DFT results

aqueous cleavage of the Sn-O bond of Sn(OH)3-OSn(OH)2CH3 (a cluster model of a tin-oxo resist) by HF with H3O⁺, via initial addition of the incoming ligand to the metal, 1 M etchant as a preformed complex, 3 added explicit waters by ωB97M-V/SMD//B3LYP-D4 (remark: this method missed its lab check; includes the metal's uptake of water; the metal may hold too few waters; forms with a further bridge, which can be much lower, were left out) → Gibbs free energy of the product complex relative to the separated reactants at 25 °C -80.8 kJ/mol
Si–N bond cleavage by HF at Si(NH₂)₂-NH in the Si(NH₂)₂NH(SiH₂NH) ring (silicon nitride cluster model) in aqueous solution, microsolvated by 3 extra waters, 1 mol/L etchant, associative route by ωB97M-V/C-PCM//B3LYP-D4 (remark: this method missed its lab check) → Gibbs free energy of the product complex relative to the separated reactants at 25 °C -141.4 kJ/mol
aqueous Ti-O scission with the HF/H₃O⁺ pair as the etchant (Ti(OH)₃-OTi(OH)₃ cluster for TiO₂), via initial addition of the incoming ligand to the metal, 1 M etchant as a preformed complex, 3 added explicit waters by r²SCAN-D4/SMD//B3LYP-D4 (remark: this method missed its lab check; includes the metal's uptake of water; the metal may hold too few waters; forms with a further bridge, which can be much lower, were left out) → Gibbs free energy of the product complex relative to the separated reactants at 25 °C -22.8 kJ/mol
Al–Sb bond cleavage in Al(OH)₂(H₂O)-SbH₂ (a cluster model of AlSb) by H₃PO₄ in aqueous solution, 3 additional explicit waters, etchant concentration 1 mol/L, via initial coordination of the entering group to the metal by ωB97M-V/C-PCM//B3LYP-D4 (remark: this method missed its lab check; includes the metal's uptake of water; the metal may hold too few waters) → Gibbs free energy of the product complex relative to the separated reactants at 25 °C -104.4 kJ/mol
aqueous-phase oxidation of SiHF₂-SiH₃ (a model cluster for silicon) by HO₂⁻ at the Si-Si bond, stepwise oxidative pathway, 1 M etchant, 3 added explicit waters by DLPNO-CCSD(T)/CBS//B3LYP-D4 plus ωB97M-V/SMD solvation (remark: this method missed its lab check) → Gibbs free energy of the product complex relative to the separated reactants at 25 °C -609.8 kJ/mol
aqueous cleavage of the B-O bond of B(OH)2-OSi(OH)3 (a cluster model of borosilicate glass) by water (helped by F⁻), microsolvated by 3 extra waters, 1 mol/L etchant, associative route by ωB97M-V/SMD//B3LYP-D4 (remark: this method missed its lab check) → Gibbs free energy of the product complex relative to the separated reactants at 25 °C 4.0 kJ/mol
Si–O bond cleavage in Si(OSiH₃)F₂-OSiH₃ (a cluster model of SiO₂) by HCl in aqueous solution, 3 additional explicit water molecules, 1 M preassociated etchant, associative pathway by DLPNO-CCSD(T)/CBS//B3LYP-D4 plus ωB97M-V/SMD solvation (remark: this method missed its lab check) → Gibbs free energy of the product complex relative to the separated reactants at 25 °C 74.9 kJ/mol
Si(OH)₃-SiH₃ + H2O (F⁻-assisted aqueous Si–Si cleavage, Si cluster model), microsolvated by 3 extra waters, 1 mol/L etchant, associative route by DLPNO-CCSD(T)/CBS//B3LYP-D4 plus ωB97M-V/SMD solvation (remark: this method missed its lab check) → Gibbs free energy of the product complex relative to the separated reactants at 25 °C -98.4 kJ/mol
aqueous-phase reaction of HF with Si(OH)₃-SiH₂OH (Si cluster model) that breaks the Si-Si bond, microsolvated by 3 extra waters, 1 mol/L etchant, associative route by PBE0-D3(BJ)/SMD//B3LYP-D4 (remark: this method missed its lab check) → Gibbs free energy of the product complex relative to the separated reactants at 25 °C -116.6 kJ/mol
breaking of the Hf-O bond in a cluster model of HfO₂, Hf(OH)₃-OHf(OH)₃, on reaction with F⁻ in the aqueous phase, 1 further explicit water, etchant at 1 mol/L, a path on which the metal first binds the new group by r²SCAN-D4/SMD//B3LYP-D4 (remark: this method missed its lab check; includes the metal's uptake of water; the metal may hold too few waters; with so few waters the separated reactants lie too high, so the etchant seems too reactive; forms with a further bridge, which can be much lower, were left out) → Gibbs free energy of the product complex relative to the separated reactants at 25 °C -55.1 kJ/mol
In–N bond cleavage in In(OH)₂(H₂O)-NHIn(OH)₂(H₂O) (a cluster model of InN) by HF₂⁻ in aqueous solution, 3 additional explicit waters, etchant concentration 1 mol/L, via initial coordination of the entering group to the metal by r²SCAN-D4/SMD//B3LYP-D4 (remark: this method missed its lab check; includes the metal's uptake of water; the metal may hold too few waters; forms with a further bridge, which can be much lower, were left out) → Gibbs free energy of the product complex relative to the separated reactants at 25 °C -56.7 kJ/mol
the aqueous cleavage of the In-O bond of [In(OH)3-OSi(OH)3]⁻ (a cluster model of a silicate of In) by H2O2 (keeping its O-O bond), 3 further explicit waters, etchant at 1 mol/L, a path on which the metal first binds the new group by r²SCAN-D4/SMD//B3LYP-D4 (remark: this method missed its lab check; includes the metal's uptake of water; the metal may hold too few waters; forms with a further bridge, which can be much lower, were left out) → Gibbs free energy of the product complex relative to the separated reactants at 25 °C -3.8 kJ/mol
aqueous cleavage of the B-N bond of B(NH2)(OH)-NHB(NH2)2 (a cluster model of boron nitride) by F⁻, microsolvated by 3 extra waters, 1 mol/L etchant, associative route by PBE0-D3(BJ)/SMD//B3LYP-D4 (remark: this method missed its lab check) → Gibbs free energy of the product complex relative to the separated reactants at 25 °C 31.4 kJ/mol
breaking of the Ge-Si bond in a cluster model of SiGe, Ge(SiH₃)(OH)₂-SiH₃, on reaction with F⁻ in the aqueous phase, microsolvated by 3 extra waters, 1 mol/L etchant, associative route by PBE0-D3(BJ)/SMD//B3LYP-D4 (remark: this method missed its lab check) → Gibbs free energy of the product complex relative to the separated reactants at 25 °C 25.2 kJ/mol
the aqueous cleavage of the Si-Si bond of SiH2(SiH3)-SiH3 (a cluster model of silicon) by HF2⁻, 3 further explicit waters, etchant at 1 mol/L, associative path by r²SCAN-D4/SMD//B3LYP-D4 (remark: this method missed its lab check) → Gibbs free energy of the product complex relative to the separated reactants at 25 °C -47.9 kJ/mol
aqueous cleavage of the B-N bond of B(NH2)(OH)-NHB(NH2)2 (a cluster model of boron nitride) by OH⁻, microsolvated by 3 extra waters, 1 mol/L etchant, associative route by LC-ωPBE-D3(BJ)/SMD//B3LYP-D4 (remark: this method missed its lab check) → Gibbs free energy of the product complex relative to the separated reactants at 25 °C -7.8 kJ/mol
the aqueous cleavage of the Si-O bond of Si(OH)3-OB(OH)3⁻ (a cluster model of borosilicate glass) by H3PO4, 3 further explicit waters, etchant at 1 mol/L, associative path by ωB97M-V/C-PCM//B3LYP-D4 (remark: this method missed its lab check) → Gibbs free energy of the product complex relative to the separated reactants at 25 °C -20.7 kJ/mol